Simulation summary

Tl2PtIBr5 (space group I4mm) / r2SCAN / hole mass (harmonic mean over directions): 0.863 m_e
Ge2AsPSe2 (space group P-1) / r2SCAN / hole mass (harmonic mean over directions): 0.530 m_e
YLuV2O8 (space group I-4) / PBEsol / hole mass (harmonic mean over directions): 2.048 m_e / shear modulus (Hill average): 61.73 GPa / Young's modulus (Hill average): 163.9 GPa / elastic constant C11: 260.9 GPa / elastic constant C12: 130.2 GPa
TlCdRhCl6 (space group P312) / SCAN+rVV10 / hole mass (harmonic mean over directions): 2.329 m_e
Cs2LiInCl6 (space group P-3m1) / r2SCAN / hole mass (harmonic mean over directions): 1.993 m_e
Ba2H2O2ClBr (space group P3m1) / PBEsol (remark: doubtful) / hole mass (harmonic mean over directions): 3.535 m_e
Br2ICl (space group C2/m) / TASK / hole mass (harmonic mean over directions): 1.487 m_e
Li2TiF6 (space group P-31m) / PBEsol (remark: doubtful) / hole mass (harmonic mean over directions): 2.101 m_e
As2SSe2 (space group C2/m) / HSE06+D3(BJ) / hole mass (harmonic mean over directions): 0.387 m_e / shear modulus (Hill average): 29.06 GPa / Young's modulus (Hill average): 67.82 GPa / Poisson's ratio (Hill average): 0.167
ordered In0.2Ga0.8As (space group I-4) / r2SCAN / hole mass (harmonic mean over directions): 0.101 m_e
CsVBr6 (space group C2/m) / r2SCAN (remark: doubtful) / hole mass (harmonic mean over directions): 2.123 m_e
ordered Ba0.2Sr0.4Ca0.4Te (space group C2/m) / AM05 / hole mass (harmonic mean over directions): 0.333 m_e
CaPbCdO2I2 (space group Cm) / MS-B86bl (remark: doubtful) / hole mass (harmonic mean over directions): 1.521 m_e
ZrSb2O6F2 (space group P-3m1) / AK13 / hole mass (harmonic mean over directions): 3.708 m_e
Mg2Zn2STe2Se (space group Pm) / PBEsol / hole mass (harmonic mean over directions): 0.309 m_e / shear modulus (Hill average): 18.38 GPa / Young's modulus (Hill average): 48.98 GPa / Poisson's ratio (Hill average): 0.333 / longitudinal speed of sound in a polycrystal: 4.128 km/s
K2SrSnS4 (space group I-42m) / HLE16 / hole mass (harmonic mean over directions): 2.174 m_e